- ReRhPt (space group #62): a learned potential, at 300 K with vibrations, on a structure that the potential relaxed and DFT didn't volume at 300 K with vibrations by a learned potential 14.28 Å³ per atom
- Y3Ir4Zn7 (space group Immm): r²SCAN density 10.06 g/cm³, cohesive energy 4.17 eV/atom, states at Fermi level 0.537 per eV per atom
- ordered LiI0.5Br0.5 (space group #129): r2SCAN, of the electrons alone birefringence 0.020, refractive index 1.876
- barium thiocyanate (Ba(SCN)2) (space group #31): r²SCAN (remark: without LO-TO splitting) top optical phonon 2144 cm-1